With r²SCANh, we obtain for ordered AgGaTe$_{0.125}$Se$_{0.875}$S (P1) a volume of 23.4 Å³/atom.
Calculations on the Zr$_{4}$TaAl$_{3}$ (112) surface (I4/mcm) with DFT-PBEsol yield a surface energy σ of 2.10 J m-2.
With a calculation of effective masses (r²SCAN on HSE06's structure, without spin-orbit coupling), we obtain for Zn2InPN4 (Pmn21) a DOS effective mass of electrons m$_{de}$ of 0.27 m_0, a DOS effective mass m$_{d}$* for holes of 1.87 m_0, an avg. m$_{h}$* of 1.19 m_0, a minimum interband spacing to the next-higher band over near-edge electron states of 1.78 eV, a m*$_{e}$ along the lightest axis of 0.25 m_0 and a m*$_{e}$ along the heaviest axis of 0.31 m_0.
With DFT (r2SCAN), we obtain for the Mg$_{6}$Cu$_{2}$In (20-21) surface (P-62m) (remark: perhaps lowered by a distortion) a surface energy σ of 0.68 J m-2.
Calculations on SiO$_{2}$ (Cm) with G0W0 with the Bethe-Salpeter equation (from r²SCAN) yield a calculated optical gap E$_{opt}$ from G_0W_0 plus the Bethe-Salpeter equation of 7.75 eV, a lowest direct exciton energy (G0W0+BSE) of 7.75 eV and a calculated excitonic binding energy entering the optical bandgap of 2.06 eV. Experimentally, SiO2 (phase not stated) has a band gap of 9.0 eV (indirect).
With the study of a defect (r²SCAN, against HSE06's band edges), we obtain for Bi on S's site in Ag3SbS4 (Pmn21) an E$_{f}$(defect) at E$_{F}$ = (E$_{V}$ + E$_{C}$)/2 for the most favorable chemical potentials of 2.17 eV.
With DFT (r2SCAN), we obtain for FeSn$_{4}$ (Cmme) a net magnetic moment μ of 0.00 μB per atom.
With r²SCAN+D4, we obtain for Tb$_{3}$NS$_{3}$ (Pnma) a volume of 21.0 Å³/atom.
With DFT (r2SCAN), we obtain for Fe$_{2}$GaO$_{6}$ (P321) a net magnetic moment μ of 0.00 μB per atom.
Calculations on Sr2MnZn2As2O2 (I4/mmm) with DFT (r2SCAN) yield a maximum on-site magnetic moment of 3.92 Bohr magnetons, a magnetic polarization J of 0.00 T, a magnitude of the spin polarization at the Fermi level of 0.00 % and an energy change from FM to the most stable non-FM ordering of -5 meV per magnetic atom.
With DFT (r2SCAN), we obtain for the (1-10) surface of Rb2Se2O5 (P1) a surface energy σ of 0.17 J m-2.
Calculations on Li3PS4 (Pmn21) with DFT (r2SCAN) yield an E$_{form}$ of -1.08 eV atom⁻¹.